Calculated properties

Ti3SiB4 [P-6m2] was studied in PBEsol, where its average volume per atom equals 10.1 Å^3/atom.
Within r2SCAN, Pt3Ni3Co2Fe [Imm2] is found to have an average volume per atom of 12.6 Å^3/atom.
Bi5Sb3S12 [R3] was studied in r2SCAN+rVV10, where its average volume per atom equals 28.8 Å^3/atom.
Within r2SCAN, Sn5Te6 [R-3m] is found to have an average volume per atom of 32.7 Å^3/atom.
Within r2SCAN, Sc2MoC2N [P63/mmc] is found to have an average volume per atom of 11.2 Å^3/atom.
Within optB86b-vdW, IrRu3BiTe3Se4 [R3] is found to have an average volume per atom of 20.3 Å^3/atom.
Within r2SCAN, PtBe3Al2 [R3m] is found to have an average volume per atom of 11.4 Å^3/atom.
Within r2SCAN, Ni3Li2O5 [R-3m] is found to have an average volume per atom of 8.5 Å^3/atom.
Within r2SCAN+rVV10, Cd2MgSb6 [I4_122] is found to have an average volume per atom of 31.2 Å^3/atom.
Within r2SCAN+rVV10, K3NaSn4S6 [Cm] is found to have an average volume per atom of 28.1 Å^3/atom.
HfWC2 [R-3m] was studied in r2SCAN, where its average volume per atom equals 11.2 Å^3/atom.
TaTi2Hf3N6 [C2/m] was studied in r2SCAN, where its average volume per atom equals 10.8 Å^3/atom.
Within r2SCAN, Be4FeB [R3m] is found to have an average volume per atom of 7.5 Å^3/atom.
Within r2SCAN, SrLaC4 [C2/m] is found to have an average volume per atom of 17.9 Å^3/atom.
Within r2SCAN+D4, BiSbO3 [Pnma] is found to have an average volume per atom of 17.3 Å^3/atom.
Pa5Ni4In [P4/m] was studied in r2SCAN, where its average volume per atom equals 19.3 Å^3/atom.
InRh2Y [Fm-3m] was studied in r2SCAN, where its average volume per atom equals 18.0 Å^3/atom.
Mg3B4O [R3m] was studied in r2SCAN, where its average volume per atom equals 9.9 Å^3/atom.
Cr2Ni2Ge2O9 [P-3c1] was studied in r2SCAN+U, where its average volume per atom equals 9.7 Å^3/atom.
Within PBEsol, Os4ScB4 [I4_1/acd] is found to have an average volume per atom of 11.3 Å^3/atom.
Within r2SCAN, Au2Zn2CuAgSi2Te8 [P2] is found to have an average volume per atom of 28.7 Å^3/atom.
aluminum monosulfide [P-3m1] was studied in r2SCAN, where its average volume per atom equals 22.9 Å^3/atom.
Within r2SCAN+rVV10, Al2CdSiP4 [I-42m] is found to have an average volume per atom of 20.7 Å^3/atom.
Within r2SCAN, PtNi4Ta2 [C2/m] is found to have an average volume per atom of 13.1 Å^3/atom.
Within r2SCAN, TmHO [Pnma] is found to have an average volume per atom of 11.7 Å^3/atom.
Within r2SCAN, TlSn2SbTe2 [P-3m1] is found to have an average volume per atom of 31.9 Å^3/atom.
Within r2SCAN, Pd3Li2 [R-3m] is found to have an average volume per atom of 14.0 Å^3/atom.
Ca2Ba [P-3m1] was studied in r2SCAN, where its average volume per atom equals 49.3 Å^3/atom.
Within r2SCAN, Os2Ir3 [R-3m] is found to have an average volume per atom of 14.1 Å^3/atom.
Within r2SCAN, ordered Ge0.5Si0.5O2 [I-4] is found to have an average volume per atom of 15.2 Å^3/atom.
BeAlTiO4 [Pnma] was studied in r2SCAN+U, where its average volume per atom equals 9.1 Å^3/atom.
Zn4GeAs2S3 [I-4m2] was studied in r2SCAN, where its average volume per atom equals 20.8 Å^3/atom.